First-principles data

1. monoclinic HfO$_2$ (space group P2$_1$/c), substitutional Pd impurity at the Hf site, ground-state configuration in each charge state: HSE06 (remark: not checked against measurements) (0/−) acceptor level above the valence band 2.31 eV, pressure coefficient of the (0/-1) transition level relative to the valence band maximum 29 meV/GPa, pressure coefficient of the energy separation from the (0/-1) level up to the CBM -29 meV/GPa
2. rhombohedral ZnInGaO$_4$ (space group R3m), substitutional La impurity at the Ga site: r²SCAN with HSE06 band edges + a polaron self-interaction correction (remark: less sure for a partly filled d or f shell; the host's gap may be too narrow) (+/0) donor level above the valence band 0.44 eV, (+/0) donor level below the conduction band 2.59 eV
3. Ag-for-Pt substitution in a freestanding 1T-phase PtS$_2$ monolayer: r²SCAN+rVV10+SOC (remark: such values missed their lab check) (−/2−) double acceptor level above the valence band 2.60 eV, (−/2−) double acceptor level below the conduction band -0.58 eV, charge-state transition energy E(-1/-2) on the absolute vacuum scale -4.00 eV
4. 4H-SiC (space group P6$_3$mc), interstitial Au atom: DD-RSH-CAM (remark: a lower state may be missing; spin-orbit coupling matters here, and is left out; less sure for a partly filled d or f shell; the guest may have taken a host atom's site; this method missed its lab check) (2+/+) double donor level above the valence band 0.65 eV, (2+/+) double donor level below the conduction band 2.68 eV